{"formula": "ordered Al₀.₅Ga₀.₅N", "sg": "Cm", "xc": "PBE", "mean separation ⟨d⟩ between gallium and its 4 closest neighbors [angstrom]": 1.972, "mean separation ⟨d⟩ between aluminum and its 4 closest neighbors [angstrom]": 1.904}